DFT results

Compound; Space group; Theory; Result
beta-Ge₃N₄; P6₃/m; PET-OMat-S+D3(BJ) (machine-learned potential); frequency of the highest optical mode at Γ in the computed cell 882.7 cm-1
tetragonal BaTeS₂; P4̄2₁m; DFT-r2SCAN; frequency of the highest optical mode at Γ in the computed cell 313.4 cm-1
tetragonal Cs₂PbGeI₂Br₄; I4/mmm; DFT-PBEsol; frequency of the highest optical mode at Γ in the computed cell 157.4 cm-1
Si3C; Fmm2; PET-OMat-S (machine-learned potential); "frequency of the highest optical mode at Γ in the computed cell 691.0 cm-1; ΔE_mix vs. I4/mmm Si and I4/mmm C 120.6 meV per atom"
MgCdGe2P4; I-4; DFT-r2SCAN; "frequency of the highest optical mode at Γ in the computed cell 385.0 cm-1; mixing energy relative to CdGeP₂ and MgGeP₂ in the I4̄2d structure -2.048 meV per atom"
hexagonal GeO₂; -; MACE-MPA-0 (machine-learned potential); frequency of the highest optical mode at Γ in the computed cell 850.8 cm-1
Sn4SeS3; Pm-3m; PET-OMat-S (machine-learned potential); frequency of the highest optical mode at Γ in the computed cell 104.5 cm-1
alpha-quartz-type GaAsO4; P3121; DFT-PBEsol; frequency of the highest optical mode at Γ in the computed cell 921.9 cm-1
orthorhombic Ga₃PN₂; Cmc2₁; DFT-PBE; "frequency of the highest optical mode at Γ in the computed cell 584.1 cm-1; mixing energy relative to GaP and GaN in the P3m1 structure 118.8 meV per atom"
Sc2Cd2InGaC4; I-42m; MACE-MPA-0 (machine-learned potential); frequency of the highest optical mode at Γ in the computed cell 465.6 cm-1
HfZrSi2S2; Imma; DFT-PBE; "frequency of the highest optical mode at Γ in the computed cell 405.0 cm-1; mixing energy relative to ZrSiS and HfSiS in the P4/nmm structure -0.185 meV per atom"
monoclinic KLiNb₂O₆; C2; DFT-PBEsol; frequency of the highest optical mode at Γ in the computed cell 755.9 cm-1